Simulation summary

1. Heusler Co2NiGe (Fm-3m): WC density of states within about 0.2 eV of the Fermi energy 1.300 states/eV per atom, Fermi velocity averaged over the Fermi surface 2.242 10⁵ m/s, electron spin polarization in an energy window around EF -56.15 %, maximum local spin moment 0.935 μB
2. Ga3In3PAs5 (Pmm2): r2SCAN hole effective mass mh* harmonically averaged over directions 0.082 m_e
3. Ni3Y2LuSb3 (P3m1): revPBE calculated band-gap energy 0.3 eV
4. Ni2Fe3 (C2/m), ε_[001] = -2.25%, uniaxial: PBE cell volume per atom 11 A^3/atom